First-principles data

Calculations on monoclinic TlAgScBr6 (#5) with r2SCAN+rVV10 yield an Ag-projected spin moment magnitude from a calculation with spin-orbit coupling of 0.25 μB. With r2SCAN+rVV10, we obtain for (NO2)IrF6 (Cmmm) an Ir-projected spin moment magnitude from a calculation with spin-orbit coupling of 0.78 μB and a F-projected spin moment magnitude from a calculation with spin-orbit coupling of 0.09 μB. With r2SCAN+U, we obtain for cubic Cs4Ca3PuCl12 (#229) a Pu-projected spin moment magnitude from a calculation with spin-orbit coupling of 5.27 μB and a net spin moment with SOC of 5.86 μB per formula unit. With r2SCAN+rVV10, we obtain for monoclinic Na2MnZr2Te6 (#12) a Mn-projected spin moment magnitude from a calculation with spin-orbit coupling of 4.43 μB. Calculations on CsMnPuI6 (P312) with r2SCAN+U+rVV10 yield a Mn-projected spin moment magnitude from a calculation with spin-orbit coupling of 4.63 μB and a Pu-projected spin moment magnitude from a calculation with spin-orbit coupling of 4.75 μB. Calculations on tetragonal FePd2Pt (#123) with r2SCAN yield a Fe-projected spin moment magnitude from a calculation with spin-orbit coupling of 3.55 μB, a Pd-projected spin moment magnitude from a calculation with spin-orbit coupling of 0.36 μB, a Pt-projected spin moment magnitude from a calculation with spin-orbit coupling of 0.42 μB and a net spin moment with SOC of 4.53 μB per formula unit. With r2SCAN+rVV10, we obtain for rhombohedral Na2InNpCl6 (#146) a Np-projected spin moment magnitude from a calculation with spin-orbit coupling of 3.56 μB and a net spin moment with SOC of 3.88 μB per formula unit. With r2SCAN+rVV10, we obtain for cubic Cs2LiAmI6 (#225) an Am-projected spin moment magnitude from a calculation with spin-orbit coupling of 5.81 μB and a net spin moment with SOC of 5.87 μB per formula unit. Calculations on hexagonal BaAuO2 (#194) with r2SCAN yield an Au-projected spin moment magnitude from a calculation with spin-orbit coupling of 0.26 μB, an O-projected spin moment magnitude from a calculation with spin-orbit coupling of 0.30 μB and a net spin moment with SOC of 0.97 μB per formula unit. With r2SCAN+U, we obtain for orthorhombic LuCo2CmO6 (#26) an absolute local spin moment on curium including SOC of 6.14 μB. With r2SCAN, we obtain for trigonal PdSb2O6 (#150) a Pd-projected spin moment magnitude from a calculation with spin-orbit coupling of 1.23 μB. With r2SCAN, we obtain for orthorhombic ScCm2NbO7 (#74) an absolute local spin moment on curium including SOC of 6.15 μB. Calculations on rhombohedral AmCm4O10 (#166) with r2SCAN yield an Am-projected spin moment magnitude from a calculation with spin-orbit coupling of 4.17 μB, an absolute local spin moment on curium including SOC of 5.75 μB, an O-projected spin moment magnitude from a calculation with spin-orbit coupling of 0.15 μB and a net spin moment with SOC of 28.12 μB per formula unit. Calculations on CoIr5Al6 (Cmmm) with r2SCAN yield a Co-projected spin moment magnitude from a calculation with spin-orbit coupling of 1.14 μB and a net spin moment with SOC of 0.79 μB per formula unit. With r2SCAN, we obtain for monoclinic Ca2MgIr2 (#15) an Ir-projected spin moment magnitude from a calculation with spin-orbit coupling of 0.18 μB and a net spin moment with SOC of 0.40 μB per formula unit. With r2SCAN+rVV10, we obtain for HgV2Te4 (C2/m) a V-projected spin moment magnitude from a calculation with spin-orbit coupling of 1.95 μB. Calculations on monoclinic W2NiPt8 (#12) with r2SCAN yield a Ni-projected spin moment magnitude from a calculation with spin-orbit coupling of 0.84 μB and a net spin moment with SOC of 0.97 μB per formula unit. With r2SCAN+rVV10, we obtain for monoclinic MnAuTe2 (#11) a Mn-projected spin moment magnitude from a calculation with spin-orbit coupling of 4.03 μB. With r2SCAN, we obtain for monoclinic CsHgF4 (#15) a Hg-projected spin moment magnitude from a calculation with spin-orbit coupling of 0.33 μB and a F-projected spin moment magnitude from a calculation with spin-orbit coupling of 0.16 μB. Calculations on In2Pa2Se5 (Cmce) with r2SCAN+rVV10 yield a Pa-projected spin moment magnitude from a calculation with spin-orbit coupling of 0.77 μB. Calculations on tetragonal Gd2Pt4ZnSi3 (#115) with r2SCAN yield a Gd-projected spin moment magnitude from a calculation with spin-orbit coupling of 7.07 μB. Calculations on rhombohedral CeAu3Al7 (#167) with r2SCAN yield a Ce-projected spin moment magnitude from a calculation with spin-orbit coupling of 0.94 μB. Calculations on Y5Si2Sb (I4/mcm) with r2SCAN yield an Y-projected spin moment magnitude from a calculation with spin-orbit coupling of 0.16 μB and a net spin moment with SOC of 1.98 μB per formula unit. Calculations on orthorhombic Ba4FeTa10O30 (#44) with r2SCAN+U yield a Fe-projected spin moment magnitude from a calculation with spin-orbit coupling of 3.53 μB and a net spin moment with SOC of 4.00 μB per formula unit. With r2SCAN+U, we obtain for orthorhombic CdCoPu2O8 (#65) a Co-projected spin moment magnitude from a calculation with spin-orbit coupling of 2.58 μB and a Pu-projected spin moment magnitude from a calculation with spin-orbit coupling of 1.81 μB. With r2SCAN, we obtain for rhombohedral Eu6OsO12 (#148) a Eu-projected spin moment magnitude from a calculation with spin-orbit coupling of 5.93 μB, an Os-projected spin moment magnitude from a calculation with spin-orbit coupling of 0.87 μB and a net spin moment with SOC of 37.75 μB per formula unit. With r2SCAN, we obtain for tetragonal NiRh2Pt (#139) a Ni-projected spin moment magnitude from a calculation with spin-orbit coupling of 0.99 μB, a Rh-projected spin moment magnitude from a calculation with spin-orbit coupling of 0.55 μB, a Pt-projected spin moment magnitude from a calculation with spin-orbit coupling of 0.27 μB and a net spin moment with SOC of 2.25 μB per formula unit. Calculations on trigonal Cs3Na2PuCl9 (#164) with r2SCAN+rVV10 yield a Pu-projected spin moment magnitude from a calculation with spin-orbit coupling of 3.66 μB and a net spin moment with SOC of 3.84 μB per formula unit. With r2SCAN+U, we obtain for CuFeTeO6 (P42nm) a Cu-projected spin moment magnitude from a calculation with spin-orbit coupling of 1.00 μB, a Fe-projected spin moment magnitude from a calculation with spin-orbit coupling of 3.94 μB and a net spin moment with SOC of 3.00 μB per formula unit. With r2SCAN, we obtain for tetragonal Li2AcNpF8 (#82) a Np-projected spin moment magnitude from a calculation with spin-orbit coupling of 3.37 μB. Calculations on NaNpN2 (C2/m) with r2SCAN yield a Np-projected spin moment magnitude from a calculation with spin-orbit coupling of 1.56 μB. With r2SCAN+rVV10, we obtain for Cs2Ac2NpS6 (C2/m) a Np-projected spin moment magnitude from a calculation with spin-orbit coupling of 2.79 μB and a net spin moment with SOC of 2.87 μB per formula unit.